First-principles data

Calculations on B1 columbium carbide (+2.25% shear, axes [110] and [001]) with WC (remark: doubtful: the differences between the cells may be largely numerical noise or rounding) yield an average DOS within approximately ±0.2 eV of the Fermi level of 0.361 states/eV per atom and an average vF of 8.074 10⁵ m/s. Calculations on AlGaO3 in P2/m with SevenNet-0+D3(BJ) (machine-learned potential) yield a volume of 13.5 Å³/atom. Calculations on FeSi2 in Cmce (+1.5% biaxial strain in the (100) plane) with GLLB-SC yield a calculated VBM–CBM gap of 1.14 eV. As measured, unstrained FeSi2 (Cmce) has a band gap of 0.88 eV (thermal gap extrapolated to 0 K, intrinsic resistivity). With hybrid DFT (HSE06), we obtain for ClCsS3 in R3m a calculated lowest direct band-gap energy E_dir of 2.963 eV. Calculations on AgAu2Cu2In2 in C2/m with hybrid DFT (HSE06) yield a calculated VBM–CBM gap of 0.00 eV. With PBEsol+DMFT, we obtain for Cr3N6NbZr2 in P3m1 (lattice fixed to that of Cr3NbTi2N6) a max. long-lived d moment (PM state) of 2.094 Bohr magnetons and a largest instantaneous d-shell magnetic moment of 2.559 Bohr magnetons. Calculations on Co3Mo4NiRh8 in Cm with vdW-DF-cx yield a magnetic moment of 0.13 μ_B/atom. With DFT-PBEsol, we obtain for Cd7S5SeTe in R3m a ΔHf of -0.55 eV/atom. With hybrid DFT (HSE06), we obtain for ZrRhGa in Pnma a wavenumber of the lowest-lying optical phonon at the Brillouin zone centre (negative if imaginary) of 85.00 cm⁻¹. With r2SCAN-L, we obtain for MnPdPt3 in Imm2 (remark: not the ground state) a magnetic moment of 0.89 μ_B/atom. With DFT-PBEsol, we obtain for GaAlPAs in Pmm2 (-2% biaxial strain in the (001) plane) a unit-cell edge length a of 3.854 angstrom, a b-axis length of 3.856 angstrom, a c of 5.665 angstrom, a ρ of 3.996 g/cm³, a mean NN distance of 2.376 angstrom and a min. As–1NN distance of 2.420 angstrom. With PET-OMAD-S (machine-learned potential), we obtain for Mg2Ni2Si3 in C2/m (+2% strain applied along the [100] axis) an E_strain of 2.759 meV atom⁻¹ and an applied uniaxial stress (σ > 0 for tension) of 3.057 GPa. With DFT-PBEsol, we obtain for Os3Ge in P63/mmc a ΔHf of 0.49 eV/atom. Calculations on Ag2Au2Ga in P4/mbm (-2% strain applied along the [110] axis) with DFT (r2SCAN) yield a unit-cell edge length a of 6.674 angstrom, a c of 4.163 angstrom, a ρ of 12.17 g/cm³, a mean NN distance of 2.640 angstrom, a min. Au–1NN distance of 2.531 angstrom and a d_max from Au to its first coordination shell of 2.908 angstrom. Calculations on Tl4CdHgSi2Se8 in P-42m (on the lattice of Tl4CdHgSi2Te8) with GW (G0W0@r2SCAN) yield a calculated lowest direct band-gap energy E_dir of 1.932 eV and a median ħω of optical transitions of 5.067 eV. With DFT (r2SCAN), we obtain for Mn4Co8SnPb3 in Pm-3m an average DOS within approximately ±0.4 eV of the Fermi level of 0.591 states/eV per atom, a spin polarisation near the Fermi level of -9.92 % and a max. atomic spin moment ms of 3.584 Bohr magnetons.